First-principles data

InGaSb2 [No. 8] by PET-OMat-S+D3(BJ) (machine-learned potential) => formation energy per atom 0.0 eV/atom